First-principles data

| Formula | Case | Method | Remark | Common logarithm of the net per-site reaction rate in s⁻¹ at 150 °C, competition from other reactions ignored | Common logarithm of the net per-site reaction rate in s⁻¹ at 250 °C, competition from other reactions ignored | Common logarithm of the net per-site reaction rate in s⁻¹ at 350 °C, competition from other reactions ignored | Common logarithm of the net per-site reaction rate in s⁻¹ at 450 °C, competition from other reactions ignored |
|---|---|---|---|---|---|---|---|
| methylated amorphous SiO2 with 2.8 Si-CH3/nm² and 1.4 OH/nm² (model of SiOCH) | reaction benzaldehyde → C7H6O(CH3)* (in which the surface's Si-C bond parts, with what it took from the surface in brackets), surface cell area 1.45 nm², p = 10 Pa | transition-state theory on HSE06-D3(BJ)//r²SCAN+rVV10 | r2SCAN+rVV10 missed its lab check on sticking probabilities; a lower, reacted state exists; one patch of a glass that a learned potential made; the slab may have a lower form; with estimated vibrations | -28.5 | -23.3 | -19.8 | -17.2 |